{"compound": "tetragonal MnFeAl4", "space_group": "P4/mmm", "method": "HSE06 hybrid DFT", "remark": "doubtful: the run may have ended in a false, metastable or unconverged electronic or spin state", "net magnetic moment μ [μB/atom]": 0.2}
{"compound": "trigonal YCr2O6", "space_group": "P-31m", "system": "(10-11) facet, 12.7 Å thick layer", "method": "r2SCAN meta-GGA", "largest local magnetic moment (spin contribution) [μB]": 1.778}
{"compound": "tetragonal La2InSi2", "space_group": "P4/mbm", "system": "gallium incorporated on the silicon sublattice, 1-in-12 replacement", "method": "GGA-PBEsol", "substitution energy E_sub [eV]": 0.1}
{"compound": "Sr5Pb3F", "space_group": "Fmmm", "system": "neutral Sr vacancy (4-fold site), 36-atom cell", "method": "r2SCAN meta-GGA", "near-Fermi-level density of states (DOS, window half-width ≈ 0.4 eV) [states/eV per atom]": 0.570}
{"compound": "hexagonal BaSrRh6Zn4", "space_group": "P6/mmm", "method": "PET-OMat-S (machine-learned potential)", "elastic constant C44 [GPa]": 49.92, "largest normal-mode wavenumber at the simulation cell's Brillouin-zone center [1/cm]": 266.9, "mixing enthalpy with respect to P6/mmm SrRh3Zn2 and P6/mmm BaRh3Zn2 [meV per atom]": 3.167, "Voigt-Reuss-Hill Poisson ratio ν_VRH": 0.310, "aggregate compressional wave velocity VP [km s⁻¹]": 4.514, "shear sound speed (polycrystalline) [km s⁻¹]": 2.367}
{"compound": "monoclinic Pd8AgTe2", "space_group": "C2/m", "system": "(110) facet, 7.8 Å thick layer", "method": "GGA-PBEsol", "average nearest-neighbour interatomic distance [Å]": 2.640, "z_max − z_min of the slab's atomic positions [Å]": 7.326, "minimum nearest-neighbour distance [Å]": 2.593}
{"compound": "Mg2NiCu3", "space_group": "R-3m", "method": "HSE06 hybrid DFT", "near-Fermi-level density of states (DOS, window half-width ≈ 0.4 eV) [states/eV per atom]": 0.276}
{"compound": "trigonal AgCuAl3", "space_group": "P-3m1", "method": "GGA-PBEsol", "remark": "without LO-TO splitting", "highest Γ-point phonon frequency [1/cm]": 336}
{"compound": "LaNiAl", "space_group": "P21/c", "system": "Si substituting for Al, 1 in 8", "method": "GGA-PBEsol", "near-Fermi-level density of states (DOS, window half-width ≈ 0.4 eV) [states/eV per atom]": 0.628}
{"compound": "monoclinic La2Mn2CGe2", "space_group": "C2/m", "system": "(010) facet, 8.2 Å thick layer", "method": "GGA-PBEsol", "vacuum work function [eV]": 3.7}
{"compound": "trigonal SrRhO6At", "space_group": "P312", "system": "neutral astatine self-interstitial, 27-site supercell, all Δμ = 0 relative to the elemental phases", "method": "HSE06 hybrid DFT", "remark": "doubtful: it includes the strain energy of another functional's geometry", "E_f [eV]": 5.3}
{"compound": "tetragonal SrMoNiP2", "space_group": "I-4m2", "method": "HISS", "remark": "doubtful: a missing or small moment may come from starting with too little spin, or none", "near-Fermi-level density of states (DOS, window half-width ≈ 0.2 eV) [states/eV per atom]": 0.287}
{"compound": "Ga3Al2P5", "space_group": "Imm2", "method": "mBEEF", "remark": "doubtful: it includes the strain energy of another functional's geometry", "formation enthalpy [eV/atom]": -0.6}
{"compound": "TiVSn2S8", "space_group": "C2/m", "system": "neutral Sn interstitial, 24-atom cell, from the pure elements", "method": "r2SCAN meta-GGA", "E_f [eV]": -0.8}
{"compound": "CaCd2", "space_group": "P63/mmc", "system": "(10-10) surface, 15.4 Å film", "method": "r2SCAN+SOC", "surface energy γ [J m-2]": 0.7}
{"compound": "Ca3VN3", "space_group": "Cmcm", "system": "Pb substituting for V, 1 in 4", "method": "TASK", "total spin moment per cell [μB]": 1, "largest local magnetic moment (spin contribution) [μB]": 0.904}
{"compound": "tetragonal Ba2Rh", "space_group": "P4_2/mnm", "system": "(101) facet, 7.7 Å thick layer", "method": "MS-PBEl", "remark": "doubtful: it includes the strain energy of another functional's geometry", "surface energy γ [J m-2]": 0.4}
{"compound": "Zr3Ta3NiGe2", "space_group": "P-62m", "method": "r2SCAN+rVV10", "near-Fermi-level density of states (DOS, window half-width ≈ 0.4 eV) [states/eV per atom]": 0.555}
{"compound": "hexagonal Sc6ZnBi2", "space_group": "P-62m", "method": "r2SCAN meta-GGA", "near-Fermi-level density of states (DOS, window half-width ≈ 0.2 eV) [states/eV per atom]": 1.212}
{"compound": "trigonal Y2H2ClI3", "space_group": "P3m1", "system": "neutral hydrogen self-interstitial, 32-atom host supercell", "method": "HSE06+D3", "computed maximum gap around the Fermi energy [eV]": 2.396, "computed E_LUMO − E_HOMO [eV]": 1.139, "total spin moment per cell [μB]": 1, "largest local magnetic moment (spin contribution) [μB]": 0.207}
{"compound": "tetragonal Nb3Si2", "space_group": "P4/mbm", "system": "gallium incorporated on the niobium sublattice (4-fold site), 1-in-18 replacement", "method": "SG4", "substitution energy E_sub [eV]": 1.0}
{"compound": "ZrPt4Pd", "space_group": "Cmcm", "system": "(010) surface, 17.8 Å film", "method": "r2SCAN meta-GGA", "average nearest-neighbour interatomic distance [Å]": 2.773, "z_max − z_min of the slab's atomic positions [Å]": 15.96, "minimum nearest-neighbour distance [Å]": 2.727}
{"compound": "monoclinic Al2BP3", "space_group": "Cm", "system": "neutral boron vacancy (site 2 of 2), 72-atom host supercell", "method": "DFT-LDA", "remark": "doubtful", "total spin moment per cell [μB]": 1.084}
{"compound": "tetragonal BaAuAl2Ge", "space_group": "I4mm", "system": "(100) facet, 8.9 Å thick layer", "method": "r2SCAN meta-GGA", "surface energy γ [J m-2]": 0.9}